Simulation summary

Task: estimate the HSE06 ΔSCF on r²SCAN+rVV10 geometries result for a surface Hf atom (bonded to 6 O, and to Cl of the adsorbate; 1.8 Å below the adsorbate-free surface's top heavy atom) beside intact adsorbed AlMe2Cl on hydroxylated (-111) surface of monoclinic HfO2 with 2.3 terminal and 2.3 bridging OH groups per nm² (coverage 0.76 per nm²) (remark: its lab check passed, but had no case like this; its calibration, in a metal, may not carry over; less sure for a transition metal in a compound).
Answer: Hf 4f7/2 core-electron binding energy (CEBE) from the adsorbate-free substrate's vacuum level on a scale anchored to one measured line 21.44 eV

Q: What does HSE06 ΔSCF on r²SCAN+rVV10 geometries give for a Hf atom (in C12H29HfN3; bonded to 3 N, and to 2 O of the surface) of the adsorbed product of the step O-Hf(NEt2)3* + H → O-Hf(NEt2)2(NEtCHMe)* + H2 (earlier: Hf(NEt2)4 binds at O-H and loses NEt2 as HNEt2) on low-cristobalite SiO2 (101) facet terminated by single silanols at 4.9/nm² (coverage 0.61 per nm²) (remark: its lab check passed, but had no case like this; its calibration, in a metal, may not carry over; the product may have lower forms; less sure for a transition metal in a compound)?
A: The Hf 4f7/2 core-electron binding energy (CEBE) from the adsorbate-free substrate's vacuum level on a scale anchored to one measured line is 20.81 eV.